Simulation summary

SiO₂(101) (α-cristobalite, 4.9 single silanols/nm²), band of the Si-O stretch of OH bonded to Si (mixed with the motion of the slab's own bonds; one mode per cell) at the reacting site after the step O-HfCl3* + H2Se → O-HfCl2(SeH)* + HCl (earlier: HfCl4 binds at O-H and loses Cl as HCl), 1.6 nm² surface cell; r2SCAN+rVV10 (remark: not checked against measurements; the product may have lower forms); IR intensity per cell with the field normal to the surface 51 km/mol
SiF₂I₂* → SiF₂I* + I* on the Si-terminated Mo₅Si₃(110) surface; harmonic transition-state theory on optB88-vdW//rev-vdW-DF2 (remark: the same calculation in rev-vdW-DF2 missed its lab check on barriers); base-10 logarithm of the forward reaction rate constant in s⁻¹ at 200 °C 11.2; base-10 logarithm of the forward reaction rate constant in s⁻¹ at 300 °C 11.4; base-10 logarithm of the forward reaction rate constant in s⁻¹ at 400 °C 11.6; 300 °C reverse rate constant per site at unit coverages, log10(k/s⁻¹) -4.6; common logarithm of the reaction probability per molecule striking the surface from the gas at 300 °C -0.6
bare Ge(111), with adatoms and rest atoms (2×2), etch step Cl2(g) → 2 Cl (each on 1 Ge) (Cl2 breaking its Cl-Cl bond), cell area 1.66 nm²; r2SCAN+rVV10 (remark: not checked against measurements; no saddle was found); E_act (measured from the beginning of the reaction pathway) 0.00 eV
hexagonal gallium nitride, lithium-on-gallium substitution adjacent to a scandium-on-gallium substitution, charge -1, spin 1/2, about C1 symmetry, nucleus: Ga with 4 N at 1.92 to 1.95 Å, 1.95 Å from the atom with the most spin; DD-PBE0 on HSE06 geometries (remark: the isotropic part lacks core polarization); gallium-69 contact hyperfine constant -89.6 MHz; axial hyperfine coupling constant b of ⁶⁹Ga (with A∥ = a + 2b) 2.69 MHz
trimolybdenum silicide [Pm-3n], hafnium-on-silicon substitution, chemical potentials bounded by the elemental phases or spontaneous vacancy formation, competing compounds not considered; optB86b-vdW on r2SCAN geometries (remark: not checked against measurements); heat of solution of bulk hafnium at the Mo-rich limit 0.84 eV; heat of solution of bulk hafnium at the Si-rich limit 2.06 eV
HfZrO4 [Pc], F on O's site next to interstitial H, on the O site with 1 Hf + 2 Zr neighbours at a mean 2.11 Å, net spin 0 μB at charge +2 and 1 μB at charge +1; HISS (remark: one charge is never the lowest (negative U); the pair isn't bound at some charges); mass-weighted lattice relaxation ΔQ between the +2 and +1 charge states 1.76 amu^½ Å; largest atomic displacement between the +2 and +1 charge states 0.16 Å
non-crystalline Zn₂SiO₄, reaction Si-O + CH3OH → Si-OCH3 + H-O of one molecule with one Si-O bond, at one 1.66 Å bond picked for a low transition state and for a low product, with the attacked Si bonded to 4 O, and the leaving O to 1 Si and 2 Zn at angles of 125° and 130° to the bond; PBE0-D3(BJ) on r2SCAN+rVV10 geometries (remark: a learned potential made the glass); computed supercell bandgap at the Γ point prior to insertion of the molecule 4.85 eV; computed reactant-state energy gap of the cell at the Gamma point (molecule alongside) 4.77 eV; computed supercell band gap at Γ in the product state 4.91 eV
amorphous Al₂O₃/amorphous InGa₃Zn₂O₈ heterostructure, O atom (bonded to 3 Al at 1.77 to 1.86 Å; 3.3 Å from the defect's centre; 2.4 Å into the amorphous Al2O3 from the interface) at an O vacancy with added 2 H (charge +2; 0.9 Å into the amorphous InGa3Zn2O8 from the interface) in a stack; HSE06 ΔSCF (remark: atoms' shifts narrowly missed their lab check; one small model of the interface; includes a wider rearrangement of the stack); O 1s binding energy shift relative to the average inside the defect-free amorphous Al₂O₃ 1.38 eV
reaction Ti(N(CH3)2)2Cl2* → Ti(N(CH3)2)2Cl* + Cl* on Si-terminated C54-TiSi2(111) precovered with 7.3 CH3 per nm², supercell area of 1.36 nm²; harmonic transition-state theory on RPBE//rev-vdW-DF2 (remark: the surface itself rearranges; the layer rearranges into a lower form than its reference; an adsorbed state may be short-lived; the layer has a lower arrangement that the search missed; counts from the reactant's rearranged layer; the top may be too high, as its layer is in a higher form than the reactant's; may include a further rebuilding of the surface; may be too fast, as any rise to the separated fragments isn't counted; the reactant is unbound in this method, so this means little); base-10 logarithm of the forward reaction rate constant in s⁻¹ at 200 °C -16.2; base-10 logarithm of the forward reaction rate constant in s⁻¹ at 300 °C -11.4; base-10 logarithm of the forward reaction rate constant in s⁻¹ at 400 °C -8.1
Pt on Zr's site in amorphous ZrB2, mean over sites; r²SCAN (remark: not checked against measurements; a learned potential made the glass; some hops differ from the host atom's; some hops end in hardly any well; sites were chosen for an easy hop of the host's atom); E_a(vacancy hop) − E_a(Zr self-hop), from barrier difference minus vacancy binding -0.55 eV
Ga3AlP4 [P-43m], Ag on Ga's site, an ordered alloy, in the growth that favours it most, with chemical potentials relative to the elements of 0 eV for Ag and -0.97 eV for Ga; r2SCAN with HSE06 band edges (remark: not checked against measurements); formation energy at the VBM for charge state +1 1.98 eV; formation energy at the VBM for charge state 0 2.09 eV; formation energy at the VBM for charge state -1 2.72 eV; formation energy at the VBM for charge state -2 3.87 eV; defect formation energy at mid-gap 1.58 eV
non-crystalline In–Ga–Zn oxide with [In]:[Ga]:[Zn] = 3:2:1, Ga atom (neighbours O at 1.82, 1.88 and 1.94 Å; H at 1.51 Å; nearest metal Zn at 2.76 Å; 1.51 Å from the defect) at an O vacancy holding two H (charge 0; as two H on metals; the missing O was bonded to 1 In and 2 Ga; nearest metals Ga at 2.1 Å, In at 2.1 Å, Ga at 2.4 Å, Ga at 3.2 Å and In at 3.7 Å); r²SCAN (remark: such values missed their lab check; a learned potential made the glass); ⁷¹Ga quadrupole coupling C_Q (eQV_zz/h) -38.1 MHz; η (EFG) 0.73
diffusion of P along the (11-23)[1-100] symmetric tilt GB in hcp Ru; RPBE (remark: the same calculation in r2SCAN missed its lab check); Arrhenius activation energy for diffusion along [1-100], including any point-defect formation term 0.87 eV; Arrhenius activation energy for diffusion along [11-2-2], including any point-defect formation term 1.74 eV; minimum activation energy over directions, referenced to bulk diffusion -2.49 eV; activation energy in the easiest direction minus the bulk value, plus the segregation energy -4.09 eV
H interstitial in amorphous In-Sn-O (In:Sn = 5:1); HSE06 (relaxed in HSE06) (remark: a learned potential made the glass; probably too shallow; leaves out levels buried in the valence band); standard deviation across sites of the occupied Kohn–Sham hydrogen level, in the -1 charge state 0.21 eV
a-Ga-Zn-O (cation ratio Ga:Zn = 1:1), Zn atom (bonded to 4 O; 3.28 Å from the defect) at interstitial H (charge -1; as a hydroxyl; nearest metals Ga at 2.4 Å, Zn at 2.5 Å, Zn at 2.5 Å, Ga at 2.8 Å and Ga at 3.0 Å); LAK on r2SCAN geometries (remark: such values missed their lab check; a learned potential made the glass; metals trap two of the electrons); ⁶⁷Zn quadrupolar coupling constant C_Q 33.7 MHz
bilayer of α-In2Se3-type Al2Te3 (fourfold side down) on α-In2Se3-type Al2Te3 (fourfold side up) in AcBbA CbBaC stacking, site letters run upward through the stack, cations lowercase and anions uppercase; LDA (remark: not checked against measurements); computed E_gap 0.66 eV